First-principles data

r2SCAN gives Sc4CBiSb (space group Cmcm, #63) a plasma frequency ωp of 2.46 eV, a root mean square (RMS) electron velocity on the Fermi surface of 2.61 ×10⁵ m/s, a λ × ρ0 of 23.4 ×10⁻¹⁶ Ω m², a minimum plasma energy ħω_p of 2.01 eV, a max. plasma freq. of 2.71 eV and an electrical resistivity times electron mean free path (ρ·λ) for transport along the best axis of 20.0 ×10⁻¹⁶ Ω m².
r2SCAN gives MnAu6In (space group C2/m, #12) a plasma frequency ωp of 6.70 eV, a root mean square (RMS) electron velocity on the Fermi surface of 9.81 ×10⁵ m/s, a λ × ρ0 of 11.5 ×10⁻¹⁶ Ω m², a minimum plasma energy ħω_p of 6.24 eV, a max. plasma freq. of 7.08 eV and an electrical resistivity times electron mean free path (ρ·λ) for transport along the best axis of 10.3 ×10⁻¹⁶ Ω m².
r2SCAN gives Y3Ru2Rh (space group Cmmm, #65) a plasma frequency ωp of 5.62 eV, a root mean square (RMS) electron velocity on the Fermi surface of 6.78 ×10⁵ m/s, a λ × ρ0 of 11.0 ×10⁻¹⁶ Ω m², a minimum plasma energy ħω_p of 5.49 eV, a max. plasma freq. of 5.83 eV and an electrical resistivity times electron mean free path (ρ·λ) for transport along the best axis of 9.89 ×10⁻¹⁶ Ω m².
r2SCAN predicts that Ta2MnB2 (space group Immm, #71) has a plasma frequency ωp of 3.28 eV, a root mean square (RMS) electron velocity on the Fermi surface of 3.13 ×10⁵ m/s, a λ × ρ0 of 15.9 ×10⁻¹⁶ Ω m², a minimum plasma energy ħω_p of 2.65 eV, a max. plasma freq. of 3.81 eV and an electrical resistivity times electron mean free path (ρ·λ) for transport along the best axis of 12.1 ×10⁻¹⁶ Ω m².
r2SCAN predicts that Pd2Pt9Cu (space group P4/mmm, #123) has a plasma frequency ωp of 5.70 eV, a root mean square (RMS) electron velocity on the Fermi surface of 3.61 ×10⁵ m/s, a λ × ρ0 of 6.70 ×10⁻¹⁶ Ω m², a minimum plasma energy ħω_p of 5.19 eV, a max. plasma freq. of 5.94 eV and an electrical resistivity times electron mean free path (ρ·λ) for transport along the best axis of 6.19 ×10⁻¹⁶ Ω m².
r2SCAN gives HfCo12B6 (space group R-3m) a plasma frequency ωp of 2.78 eV, a root mean square (RMS) electron velocity on the Fermi surface of 2.14 ×10⁵ m/s, a λ × ρ0 of 16.1 ×10⁻¹⁶ Ω m², a minimum plasma energy ħω_p of 2.63 eV, a max. plasma freq. of 2.86 eV and an electrical resistivity times electron mean free path (ρ·λ) for transport along the best axis of 16.0 ×10⁻¹⁶ Ω m².
r2SCAN predicts that Sc6In2BO (space group Fm-3m, #225) has a plasma frequency ωp of 2.18 eV, a root mean square (RMS) electron velocity on the Fermi surface of 2.85 ×10⁵ m/s and a λ × ρ0 of 30.3 ×10⁻¹⁶ Ω m².
r2SCAN gives Ca3CuZn (space group C2/m) a plasma frequency ωp of 3.70 eV, a root mean square (RMS) electron velocity on the Fermi surface of 4.46 ×10⁵ m/s, a λ × ρ0 of 18.0 ×10⁻¹⁶ Ω m², a minimum plasma energy ħω_p of 2.81 eV, a max. plasma freq. of 4.37 eV and an electrical resistivity times electron mean free path (ρ·λ) for transport along the best axis of 13.6 ×10⁻¹⁶ Ω m².
r2SCAN predicts that Nb2Fe3Pt (space group P63/mmc, #194) has a plasma frequency ωp of 2.46 eV, a root mean square (RMS) electron velocity on the Fermi surface of 1.74 ×10⁵ m/s, a λ × ρ0 of 15.6 ×10⁻¹⁶ Ω m², a minimum plasma energy ħω_p of 1.78 eV, a max. plasma freq. of 2.74 eV and an electrical resistivity times electron mean free path (ρ·λ) for transport along the best axis of 12.9 ×10⁻¹⁶ Ω m².
r2SCAN predicts that Y3As2Se (space group P-3m1, #164) has a plasma frequency ωp of 3.88 eV, a root mean square (RMS) electron velocity on the Fermi surface of 7.69 ×10⁵ m/s, a λ × ρ0 of 25.8 ×10⁻¹⁶ Ω m², a minimum plasma energy ħω_p of 3.16 eV, a max. plasma freq. of 4.20 eV and an electrical resistivity times electron mean free path (ρ·λ) for transport along the best axis of 22.2 ×10⁻¹⁶ Ω m².
r2SCAN predicts that CaLa5Sn3 (space group P63/mcm) has a plasma frequency ωp of 2.32 eV, a root mean square (RMS) electron velocity on the Fermi surface of 3.46 ×10⁵ m/s, a λ × ρ0 of 33.7 ×10⁻¹⁶ Ω m², a minimum plasma energy ħω_p of 1.67 eV, a max. plasma freq. of 3.26 eV and an electrical resistivity times electron mean free path (ρ·λ) for transport along the best axis of 17.5 ×10⁻¹⁶ Ω m².
r2SCAN predicts that Sc4ZrAl (space group Cmmm, #65) has a plasma frequency ωp of 2.35 eV, a root mean square (RMS) electron velocity on the Fermi surface of 2.14 ×10⁵ m/s, a λ × ρ0 of 20.5 ×10⁻¹⁶ Ω m², a minimum plasma energy ħω_p of 2.02 eV, a max. plasma freq. of 2.68 eV and an electrical resistivity times electron mean free path (ρ·λ) for transport along the best axis of 16.4 ×10⁻¹⁶ Ω m².